First-principles data

At the rev-vdW-DF2 level, an ordered monolayer of the thiol C11H24S (R-SH → RS* + H*, R = undecyl, H* on a surface anion) on pristine anatase TiO2(101) (molecules packed at 2.58 per nm², 1 to a cell) (remark: this kind of calculation missed its lab check; protons moved, so the layer isn't quite the equation's product) shows a monolayer height, measured from the uncoated surface's highest atom to the molecules' highest atom with H omitted of 8.2 Å.